Computed values

Calculations on the (Al_Hf–N_O) defect complex in polar orthorhombic hafnium oxide (Pca2_1) (charge +3, spin 1/2, on the O site with 3 Hf at a mean 2.10 Å, about C1 symmetry, nucleus: Hf with 7 O at 2.06 to 2.29 Å, 3.08 Å from the atom with the most spin) with r²SCAN on HSE06 geometries (remark: the electron may be partly the host's own) yield a Voronoi spin population of the atom of 0.011 electrons.
With LC-ωPBE-D3(BJ)/SMD//B3LYP-D4, we obtain for the aqueous cleavage of the Si-N bond of Si(NH2)2F-NHSiH3 (a cluster model of silicon nitride) by H3PO4 (6 further explicit waters, etchant at 1 mol/L, associative path) (remark: this method missed its lab check) a free energy of the pre-reaction complex with respect to the isolated reactants at 25 °C of 10.2 kJ/mol, a relative Gibbs energy of TS1 (Si-O formation, 25 °C, separated reactants taken as zero) of 10.8 kJ/mol, a relative free energy ΔG of the adduct IM1 at 25 °C (separated reactants taken as zero) of -36.0 kJ/mol, a TS2 free energy referenced to the free reactants (H-transfer step, T = 25 °C) of -29.4 kJ/mol, a Gibbs free energy change from the separated reactants to the second intermediate, an adduct, at 25 °C of -62.4 kJ/mol and a Gibbs free energy of TS3 (Si-O bond formation) relative to the separated reactants at 25 °C of -32.7 kJ/mol.
Calculations on inward diffusion of F at the Co/Si-terminated CoSi2(110) surface (the most weakly bound atom of an adsorbed layer of 4.9 F atoms/nm² (4 per cell), with the others left on the surface, from its most stable site on the surface to that up to 2.15 Å deep) with RPBE on rescaled rev-vdW-DF2 geometries (remark: not checked against measurements) yield an overall activation barrier E_a (not ZPE-corrected) of 4.25 eV.
With RPBE//r²SCAN+rVV10, we obtain for the reaction O-H* + O-SiH(NMe2)2* → (O)2SiH(NMe2)* + HNMe2 (later ligand exchange; following O-H* + SiH(NMe2)3 → O-SiH(NMe2)2* + HNMe2; the grafted Si is bonded to one O of the surface) on hydroxylated α-Al2O3(0001), with 15.3 bridging OH per nm² (1.37 nm² cell) (remark: not checked against measurements; other bonds change too; the by-product is still bonded) a surface reaction energy excluding product desorption of 0.40 eV and a desorption energy of the gas-phase product of -0.69 eV.
Calculations on the splitting of SiH3SiHSiH3* into SiH3SiH* and SiH3* on the scandium/silicon-terminated (010) face of ScSi (c the shortest axis, b the longest) with harmonic transition-state theory on optB88-vdW//rev-vdW-DF2 (remark: the same calculation in rev-vdW-DF2 missed its lab check on barriers) yield a log10 of the forward rate coefficient in s⁻¹ at 200 °C of 8.4, a log10 of the forward rate coefficient in s⁻¹ at 300 °C of 9.1, a log10 of the forward rate coefficient in s⁻¹ at 400 °C of 9.5 and a log10 of the reverse reaction rate per site in s⁻¹ at unit coverages and 300 °C of 4.1.
With LDA, we obtain for CdZrO3 perovskite (R3c phase, no external stress, a ≤ b ≤ c in pseudocubic notation) (remark: the same calculation in r2SCAN+rVV10 missed its lab check) a fraction of the a-axis ionic permittivity due to the soft mode of 0.17, a soft-mode dielectric strength normalised to the sum over all polar phonons (E ∥ b) of 0.17 and a fractional soft-mode contribution to ε_ion along c of 0.17.
Calculations on a single Nb adatom on W(100) with transition-state theory on PBEsol with r²SCAN+rVV10's prefactor (remark: the same calculation in r2SCAN+rVV10 missed its lab check on barriers) yield a k_hop per path along the easiest direction (T = 25 °C) of 2.4e-15 s⁻¹, a k_hop per path along the easiest direction (T = 100 °C) of 7e-10 s⁻¹, a k_hop per path along the easiest direction (T = 250 °C) of 0.0012 s⁻¹ and a k_hop per path along the easiest direction (T = 400 °C) of 3.4 s⁻¹.
Calculations on grain boundary diffusion of La along the Σ5 (210)[001] symmetric tilt grain boundary in fcc Rh with RPBE (remark: the same calculation in r2SCAN missed its lab check) yield a sum of migration energy along [001] and any defect formation energy of 3.06 eV and a sum of migration energy along [1-20] and any defect formation energy of 3.71 eV.
With HSE06 on r²SCAN geometries, we obtain for an O atom (bonded to 2 In and 2 Zn; 3.36 Å from the defect) at an O vacancy (charge +2; the missing O was bonded to 1 In and 2 Zn; nearest metals Zn at 1.9 Å, Zn at 2.2 Å, Zn at 2.6 Å, In at 3.0 Å and In at 3.4 Å) in amorphous In-Ga-Zn oxide (In:Ga:Zn = 1:1:4) (remark: such values missed their lab check; a learned potential made the glass) an oxygen-17 quadrupolar coupling C_Q of -2.47 MHz.
Calculations on the reaction Al(CH3)2* → AlCH3* + CH3* (decomposition of an adsorbed fragment; the group's CH3 moves to a surface Ga atom that is bonded to its site, and its Al atom bonds to a surface P atom that is two bonds from its site) at two bonded surface atoms (Ga-CH3 and P-Al(CH3)2) on otherwise uncovered GaP(110) (1.25 nm² surface cell) with r²SCAN+rVV10 (remark: this method missed its lab check on barriers; the surface rearranged as it relaxed) yield a ΔE‡ from the start of the reaction path of 0.39 eV and an activation energy of the backward reaction of 0.18 eV.
Calculations on one Al adatom on the Cu(100) surface biaxially compressed by 3% with r²SCAN+rVV10 (remark: not checked against measurements) yield a lowest hopping diffusion barrier of 0.527 eV and a barrier for replacement of a surface-layer atom by the adatom (exchange process) of 0.864 eV.
Calculations on the fourth intermediate in the aqueous cleavage of the Si-N bond of SiF3-NHSiH3 (a cluster model of silicon nitride) by H3PO4 (4 further explicit waters, etchant at 1 mol/L, associative path; at this point: adduct) with B3LYP-D4/C-PCM yield an interatomic distance r(Si-N) for the bond to the departing group of 1.962 Å.